Simulation summary

crystal & space group & system & theory & median free path (heat carriers) [nm] & median speed (heat carriers) [km/s] & median lifetime (heat carriers) [ps] \\
\hline
TiSnNbO₆ & P3̄1c & 300 K & r2SCAN+U & 28 & 3.5 & 7.2 \\
MgAsS3 & C2/m & at 300 K & r2SCAN+rVV10 & 64 & 2.9 & 18 \\
SrTiGeO5 & P21/c & at 600 K & r2SCAN meta-GGA & 4.7 & 2.9 & 1.7 \\
Cs₂SrCd₂Te₄ & C2/m & 300 K & r2SCAN+rVV10 & 15 & 1.3 & 12 \\
Cs₂MnTiSe₄ & Fddd & 300 K & r2SCAN+rVV10 & 4.6 & 1.5 & 3.6 \\
Ca₂PtAlO₆ & P2₁/c & 600 K & r2SCAN meta-GGA & 22 & 3.6 & 5.4 \\
GaAl₂Te₃ & C2/m & 300 K & r2SCAN+rVV10 & 58 & 1.6 & 34 \\
NiPt(BO₃)₂ & R3̄ & 300 K & r2SCAN+U & 110 & 3.6 & 27 \\
Sc3CrO6 & R-3 & at 300 K & r2SCAN+U & 62 & 4.4 & 13 \\
Mn2Hf3S8 & C2/m & at 600 K & r2SCAN meta-GGA & 31 & 2.3 & 11 \\
sinhalite (MgAlBO₄) & - & 300 K & r2SCAN meta-GGA & 46 & 5.5 & 7.1 \\
Bi2OS2 & C2/m & at 300 K & r2SCAN+rVV10 & 13 & 1.7 & 8.9 \\
NiIn₂SnO₆ & R3 & 300 K & r2SCAN+U & 96 & 3.1 & 25 \\
MgCoCr₄O₈ & I4̄m2 & 600 K & r2SCAN+U & 90 & 4.2 & 18 \\
RbTi2(PO4)3 & R-3c & at 300 K & r2SCAN meta-GGA & 2.7 & 2.6 & 1.1 \\
nickel(II) chromate (NiCrO₄) & Cmcm & 600 K & r2SCAN+U & 17 & 3.3 & 5.1 \\
caesium tetrachloropalladate(II) (Cs₂PdCl₄) & P4/mmm & 300 K & r2SCAN+rVV10 & 14 & 1.4 & 8.5 \\
Mo₃Te₄ & R3̄ & 600 K & r2SCAN meta-GGA & 53 & 2.2 & 25 \\
MgMn3Te4 & P-4m2 & at 300 K & r2SCAN+rVV10 & 210 & 1.7 & 110 \\
PtSe₂O₅ & C2/c & 300 K & r2SCAN+rVV10 & 25 & 1.8 & 14 \\
SrPtWO6 & P312 & at 300 K & r2SCAN meta-GGA & 23 & 2.2 & 9.2 \\
Ce₂(CN₂)NCl & Cmmm & 300 K & r2SCAN meta-GGA & 15 & 2.3 & 6.6 \\
CaAlF5 & P21/c & at 300 K & r2SCAN meta-GGA & 4.5 & 2.5 & 2.0 \\
barium aluminum borate difluoride (BaAl(BO₃)F₂) & P6̄2c & 300 K & r2SCAN meta-GGA & 14 & 2.6 & 6.0 \\